Task: estimate the r2SCAN+rVV10 result for the etch step (*O)3SiCl + HF(g) + H2O(g) → (*O)3SiF + HCl(g) + H2O(g) (HF replacing Cl, with H2O as the proton's relay) on α-cristobalite SiO2(101) with 4.9 single silanols per nm² (1.63 nm² cell).
Answer: calculated electronic gap of the starting thin slab model, counting surface states 6.64 eV and calculated electronic gap of the thin product slab (surface states included, no gas-phase products present) 6.60 eV

Q: What does HSE06-D3(BJ)//r2SCAN+rVV10 give for the etch step (*Si)SiF3 + HF(g) + H2O(g) → *SiH + H2O(g) + SiF4(g) (HF breaking the last Si-Si back bond, with H2O as the proton's relay) on Si(111) surface with each topmost Si atom bonded to one H atom (1.15 nm² surface cell) (remark: its k-points omit Γ, so the gap may be too wide)?
A: The calculated electronic gap of the starting thin slab model, counting surface states is 1.85 eV, the slab HOMO energy vs. vacuum before the reaction step is -5.75 eV, the vacuum-referenced lowest unoccupied eigenvalue of the slab prior to the step is -3.90 eV, the calculated Eg of the thin slab at the TS, surface states included is 1.85 eV, the calculated electronic gap of the thin product slab (surface states included, no gas-phase products present) is 1.85 eV and the slab HOMO energy vs. vacuum after reaction, with any gas-phase product removed is -5.27 eV.

Q: What does r2SCAN+rVV10 give for the etch step HCl(g) → Cl (on 1 Si) + H (on 1 N) (HCl splitting its H-Cl bond, starting over Si and N) on pristine β-Si3N4(0001) (1.50 nm² surface cell) (remark: the surface is metastable, as it has a lower form)?
A: The calculated electronic gap of the starting thin slab model, counting surface states is 2.87 eV and the calculated Eg of the thin slab with adsorbed products, surface states included is 2.79 eV.